{"formula": "bare (111)-oriented rhodium surface", "case": "I atom (in I3Ti; bonded to Ti, and to 3 Rh of the surface; one of 2 alike) of reacted TiI4 (split into I3Ti (on Rh) and I (on Rh)), coverage 1.01 per nm²", "xc": "PBEsol ΔSCF on r2SCAN+rVV10 geometries", "remark": "its lab check passed, but had no case like this; other products may be lower", "I 3d5/2 binding energy (referenced to the Fermi level, calibrated to one measured line) [eV]": 619.87}
{"formula": "(-111)-oriented monoclinic HfO2 after surface hydroxylation (2.3 × 10¹⁴ terminal and 2.3 × 10¹⁴ bridging OH groups/cm²)", "case": "I atom (bonded to Si, and to Hf of the surface) of intact adsorbed SiI4, coverage 0.76 per nm²", "xc": "HSE06 ΔSCF on r2SCAN+rVV10 geometries", "remark": "its lab check passed, but had no case like this; partly dissociated, with a bond stretched by over 18%; at best metastable, as a reacted form is lower", "I 3d5/2 binding energy (referenced to the vacuum level of the adsorbate-free surface, calibrated to one measured line) [eV]": 624.84}
{"formula": "fluorinated anatase TiO2(101), with 5.2 terminal F and 5.2 bridging F per nm²", "case": "I atom (in H2ISi; bonded to Si) of reacted SiH2I2 (split into FH2ISi (with F from the slab, with no bond to the surface) and I (on Ti)), coverage 0.86 per nm²", "xc": "r2SCAN ΔSCF on r2SCAN+rVV10 geometries", "remark": "its lab check passed, but had no case like this; other products may be lower", "I 3d5/2 binding energy (referenced to the vacuum level of the adsorbate-free surface, calibrated to one measured line) [eV]": 626.13}
{"formula": "Ir(111)-(2×2)-O (θ = 1/4, fcc sites)", "case": "I atom (bonded to Ti, and to 3 Ir of the surface; one of 2 alike) of intact adsorbed TiI4, coverage 0.98 per nm²", "xc": "PBEsol ΔSCF on r2SCAN+rVV10 geometries", "remark": "its lab check passed, but had no case like this; at best metastable, as a reacted form is lower; a bond of the surface opens", "I 3d5/2 binding energy (referenced to the Fermi level, calibrated to one measured line) [eV]": 619.81}